| formula | space group | case | theory | remark | result | expt. |
|---|---|---|---|---|---|---|
| B3 BeSe | - | +1.6% biaxial strain parallel to (110), zero out-of-plane strain | r²SCAN | - | strain-induced change in total energy 5.248 meV/atom; average in-plane stress (tensile positive) 3.030 GPa | - |
| zinc-blende BP | F-43m | -1.2% biaxial strain in the (111) plane | PBEsol on HSE06 bands+SOC | - | one-third of the trace of the electron mobility tensor at room temperature 1241 cm2/V·s; directionally averaged electron mobility in the plane of the applied strain at room temperature 1153 cm2/V·s; out-of-plane electron mobility at room temperature under in-plane strain 1418 cm2/V·s; p-type carrier mobility at room temperature (orientational average) 1633 cm2/V·s; μh (strain-plane average, 300 K) 2054 cm2/V·s; μh,⊥ (⊥ to strained plane, T = 300 K) 790.3 cm2/V·s | unstrained BP (sphalerite, F-43m): hole mobility 70 cm²/(V s) (300 K, low-temperature form); unstrained BP (zincblende, F-43m): electron mobility 40 cm²/(V s) (300 K, approximate) |
| MgO2 | Pa-3 | - | r²SCAN | without LO-TO splitting | highest optical phonon frequency at Γ 909 cm^-1 | - |
| tetragonal Au2 Ir1 | I4/mmm, No. 139 | - | GGA-PBEsol | - | atomic volume 16 Å^3/atom | - |
| tetragonal Al1 Rh2 W1 | P4/mmm, No. 123 | - | GGA-PBEsol | - | GH 148.9 GPa; VRH-averaged elastic modulus E 375.6 GPa; elastic modulus C11 508.6 GPa; elastic modulus C12 108.2 GPa; elastic modulus C13 188.7 GPa; elastic modulus C33 376.0 GPa | - |
| cubic Ga1 Rh1 V6 | Pm-3, No. 200 | - | HISS | without LO-TO splitting | highest optical phonon frequency at Γ 310 cm^-1 | - |
| orthorhombic ordered Zr0.5Ti0.5N | Pmmn, No. 59 | - | GGA-PBEsol | - | Debye temperature from elastic wave velocities 767.0 K | - |
| ScIr2Ga4 | R-3m | - | GGA-PBEsol | - | elastic modulus C33 248.2 GPa; elastic modulus C44 33.32 GPa; isotropic Poisson ratio (VRH) 0.373; polycrystalline longitudinal sound velocity 4.463 km s⁻¹; isotropic aggregate VS 2.009 km s⁻¹; Debye temperature from elastic wave velocities 268.6 K | - |
| hexagonal C1 Ga2 | P6_3/mmc, No. 194 | - | GGA-PBEsol | - | lowest ω_opt(Γ) (< 0 if imaginary) 62.61 cm^-1 | - |
| rhombohedral ordered Zn0.25Cd0.75O2 | R-3, No. 148 | - | WC | doubtful: it includes the strain energy of another functional's geometry | ΔE_mix vs. Pa-3 ZnO2 and Pa-3 CdO2 19.74 meV/atom | - |
| monoclinic Ba2 Ca2 Ge1 Se8 Si1 | Pm, No. 6 | - | GAM | doubtful | electron effective mass m* 0.86 mₑ | - |
| tetragonal Cd1 Cs1 Na1 Te2 | I-4m2, No. 119 | - | LDA | - | lowest ω_opt(Γ) (< 0 if imaginary) 52.90 cm^-1 | - |